Calculated properties

regular O atom near the interface of SiO2 on the polar faces of 4H-SiC, 0.9 Å into the amorphous SiO2 from interface 1, the Si face, (0001), of 4H-SiC against SiO2, total charge +1, reaction: H in a bond of the channel → H on the interface's O by HISS (remark: one path at one site in one model; the reactants have a lower arrangement; not checked against measurements) → ΔE‡ (forward) 0.61 eV, energy difference between final and initial states, E_f − Ei -0.64 eV